Calculated properties

compound & case & method & remark & result \\
\hline
gas-phase reaction WCl5(NEtMe) → WCl5 + NEtMe & - & ωB97M(2)//PBE0-D3(BJ) & not checked against measurements; spin-orbit coupling is treated only roughly & bond dissociation enthalpy at 298 K 225.2 kJ/mol \\
gas-phase reaction GaMe3(PMe3) → GaMe3 + PMe3 & - & ωB97M-V//PBE0-D3(BJ) & this method missed its lab check & bond dissociation enthalpy at 298 K 68.3 kJ/mol; Gibbs energy of reaction at 298 K and 1 bar 22 kJ/mol; Gibbs energy of reaction at 500 K and 1 bar -11 kJ/mol; Gibbs energy of reaction at 700 K and 1 bar -42 kJ/mol \\
gas-phase reaction Hf(NMe2)(OiPr)3 → Hf(OiPr)3 + NMe2 & - & PBE0-D3(BJ) & not checked against measurements & bond dissociation enthalpy at 298 K 363.4 kJ/mol; reaction entropy at 298 K and 1 bar 204 J/(mol K) \\
the gas-phase reaction GeH3(SMe) → GeH3 + SMe & - & r2SCAN-D4//PBE0-D3(BJ) & not checked against measurements & bond dissociation enthalpy at 298 K 293.1 kJ/mol \\
the gas-phase reaction AlMe(OMe)2 → Al(OMe)2 + Me & - & CCSD(T)//PBE0-D3(BJ) & not checked against measurements & bond dissociation enthalpy at 298 K 351.6 kJ/mol \\
gas-phase reaction CrO2 → CrO + O & - & PBE0-D3(BJ) & not checked against measurements & bond dissociation enthalpy at 298 K 481.5 kJ/mol; reaction entropy at 298 K and 1 bar 130 J/(mol K) \\
gas-phase reaction Cu(hfac)2(OH2) → Cu(hfac)2 + H2O & hfac: hexafluoroacetylacetonato & r2SCAN-D4//PBE0-D3(BJ) & this method missed its lab check & bond dissociation enthalpy at 298 K 35.9 kJ/mol \\
the gas-phase reaction GaBr3(NMe3) → GaBr3 + NMe3 & - & r2SCAN-D4//PBE0-D3(BJ) & this method missed its lab check & bond dissociation enthalpy at 298 K 147.1 kJ/mol \\
the gas-phase reaction Ti(OMe)3(OiPr) → Ti(OMe)2(OiPr) + OMe & - & CCSD(T)//PBE0-D3(BJ) & not checked against measurements & bond dissociation enthalpy at 298 K 399.5 kJ/mol \\
the gas-phase reaction AlMe2(CH2tBu) → AlMe2 + CH2tBu & - & r2SCAN-D4//PBE0-D3(BJ) & not checked against measurements & bond dissociation enthalpy at 298 K 301.6 kJ/mol \\
the gas-phase reaction Ru(CO)4(OH2) → Ru(CO)4 + H2O & - & ωB97M-V//PBE0-D3(BJ) & this method missed its lab check & bond dissociation enthalpy at 298 K 33.1 kJ/mol; Gibbs energy of reaction at 298 K and 1 bar -6 kJ/mol; Gibbs energy of reaction at 500 K and 1 bar -34 kJ/mol; Gibbs energy of reaction at 700 K and 1 bar -60 kJ/mol \\
gas-phase reaction ZrCl(NH2)3 → ZrCl(NH2)2 + NH2 & - & ωB97M-V//PBE0-D3(BJ) & not checked against measurements & bond dissociation enthalpy at 298 K 418.0 kJ/mol; Gibbs energy of reaction at 298 K and 1 bar 370 kJ/mol; Gibbs energy of reaction at 500 K and 1 bar 338 kJ/mol; Gibbs energy of reaction at 700 K and 1 bar 307 kJ/mol \\